Calculations on CO adsorbed on bare Al(111) (coverage 0.91 per nm², intact) with r2SCAN+rVV10 (remark: some Bader basins are ill defined) yield a Bader charge on the adsorbate (net, positive for electron loss) of -0.48 e.